rhombohedral KNbO3 [R3m]
functional: r2SCAN
m_e* in the ab plane: 1.1 m_e
conduction-band effective mass along c: 0.91 m_e

monoclinic MnNa2Ge2S6 [Cc]
functional: r2SCAN
electron effective mass along b: 0.48 m_e
effective mass of electrons at an angle of 7° to the crystallographic a axis: 0.82 m_e
m_e* at 7° from the ab-plane normal: 9.3 m_e

Hg2Mo2TeO9 [P21/c]
functional: r2SCAN
electron effective mass along b: 3.7 m_e
electron eff. mass (18° off the (100) normal): 11 m_e
effective mass m_n* for electrons 18° away from the c axis: 17 m_e

NaLiNpO4 [Imma]
functional: r2SCAN
electron effective mass along b: 2.1 m_e

orthorhombic V2MnSbO8 [Cmmm]
functional: r²SCAN+U
electron effective mass along b: 0.81 m_e
conduction-band effective mass along c: 0.99 m_e
m_e* along a: 3.0 m_e

monoclinic C13H8CuF3N2Se [C2/m]
functional: r²SCAN+rVV10
electron effective mass m_e* at 9° to [10−1]: 0.99 m_e
electron effective mass m_e* at 5° to [101]: 3.6 m_e

Ca2Ti2O5Br2 [I4/mmm]
functional: r²SCAN+rVV10
m_e* in the ab plane: 0.61 m_e

AgPuBr5 [C2/c]
functional: r²SCAN+rVV10
electron effective mass m_e* at 10° to [10−1]: 5.9 m_e
electron effective mass along b: 11 m_e
electron effective mass m_e* at 9° to [101]: 13 m_e